InGaZnO4 in P2/m, interstitial O, Ga and Zn ordered in rows, charge +1, C1 but nearly Cs symmetry
functional: HSE06 at r²SCAN's lattice
bond length O-O (at the defect): 1.300 Å

hexagonal GaN (layered, sheets fixed flat) with an average Sc cation-site occupancy of 50% and the dopants in successively filled adjacent layers perpendicular to c, σ = 0, Ga24Sc24N48 supercell
functional: r²SCAN+rVV10
volume per cation site: 24.20 Å³
c/a ratio: 1.219

bcc Mo, after r2SCAN structural relaxation
functional: PBEsol + Boltzmann transport with a constant relaxation time
remark: the same calculation in r2SCAN missed its lab check on Hall coefficients for a constant mean free path; the mean Hall coefficient's sign depends on the scattering that is assumed
ordinary weak-field Hall coefficient at 295 K (negative if electron-like): 0.902 ×10⁻¹⁰ m³/C

Al substitutional at the Se site of freestanding single-layer 2H-WSe2
functional: r²SCAN+rVV10 + SOC
remark: such values missed their lab check
transition level above valence band (+1/0): -0.40 eV
transition level below conduction band (+1/0): 1.81 eV
transition level relative to the vacuum level (+1/0): -5.49 eV
transition level above valence band (0/-1): 0.73 eV
transition level below conduction band (0/-1): 0.68 eV
transition level relative to the vacuum level (0/-1): -4.36 eV

gas-phase dissociation Sn(OMe)4 → Sn(OMe)3 + OCH3
functional: ωB97M-V//ωB97X-D3(BJ)
remark: not checked against measurements
bond dissociation energy at 0 K: 3.04 eV

H_i near the Al2O3/4H-SiC(0001) interface, 5.2 Å into the 4H-SiC from interface 1, the Si face, (0001), of 4H-SiC against Al2O3, bonded to 1 C + 1 Si at charge +1, bonded to 4 Si at charge -1
functional: HISS
remark: one site in one model; a metastable level in HSE06; the same calculation in HSE06 missed its lab check
transition level above valence band of 4H-SiC (+1/0): 2.92 eV
transition level above valence band of 4H-SiC (0/-1): 1.39 eV

clean Ge(001)-2x1, reaction GeCl2(g) → GeCl2* (addition to dangling bonds; the Ge atom bridges the two sites) at neighbouring atoms of two dimers in one row (bare Ge and bare Ge), 2.56 nm² supercell
functional: RPBE//r²SCAN+rVV10
remark: not checked against measurements; one of the step's bonds has already formed
adsorption energy before reaction (negative if bound): -0.03 eV

stack of MoSe2, WSe2 and WSe2 (bottom to top) in AbA CaC BcB stacking, registry given bottom first, anions in caps, strained to a shared lattice constant a
functional: r²SCAN+rVV10
remark: not checked against measurements
lattice constant: 3.303 Å
biaxial strain of the MoSe2 layer: 0.02 %
biaxial strain of the WSe2 layer: -0.01 %
interlayer binding energy (per interface): 21.61 meV/Å²
electrostatic potential step (vacuum above minus below): 131.8 mV
out-of-plane 2D polarization (positive upward): 1.167 pC/m

beta-Si3N4, C_Si, most stable geometry for each charge state
functional: DD-r²SCAN
remark: not checked against measurements
transition level above valence band (0/-2): 4.88 eV
pressure coefficient of the transition level's height above the valence band (0/-2): 29 meV/GPa
pressure coefficient of the transition level's depth below the conduction band (0/-2): -15 meV/GPa

α-cristobalite SiO2(101) surface with 4.9 single silanol groups per nm², cell's unreacted O-H bonds (4, held in place) around the step O-H* + HfCp(NMe2)3 → O-Hf(C5H5)(NMe2)2* + HNMe2, 1.6 nm² surface cell
functional: PBEsol Born charges
remark: not checked against measurements; rough, from few k-points
summed infrared intensity of their stretches (before the step, field normal to the surface): 24 km/mol

Ru (0001), bare, reaction Hf(OtBu)4 → Hf(OtBu)3* + OtBu* (Hf(OtBu)4 = tetrakis(tert-butoxo)hafnium) at a full inhibitor layer of (dimethylamino)trimethylsilane (bound by SiMe3(NMe2) → SiC5H14N* + ½ H2; 1.9 per nm²), less one molecule per cell,, 1.57 nm² slab cell, gas phase at 10 Pa
functional: transition-state theory on optB88-vdW//r²SCAN+rVV10
remark: not checked against measurements; an unconfirmed saddle; with estimated vibrations
log10 of the rate constant of the reaction from the adsorbed state in s⁻¹ (250 °C): -2.7

phosphorus at the Σ3 (112)[1-10] symmetric tilt grain boundary in fcc rhodium, area per solute atom of 0.71 nm²
functional: r2SCAN meta-GGA
remark: only its sign was checked against measurements
Rice-Wang change in the work of separation per solute atom (negative if embrittling) (solute left where the cleavage finds it): -1.11 eV
change in the work of separation per area (solute left where the cleavage finds it): -0.25 J/m²